monoclinic ZrO2, niobium-for-zirconium substitution (NbZr), charge 0, spin 1/2, about C1 symmetry, nucleus: Nb with 7 O at 2.00 to 2.27 Å, part of the defect and with the most spin; PBEsol on HSE06 geometries (remark: transition-metal guests' couplings missed their lab check; the orbital term is left out, and may be large); axial ⁹³Nb hyperfine coupling b (A∥ = a + 2b) 94.6 MHz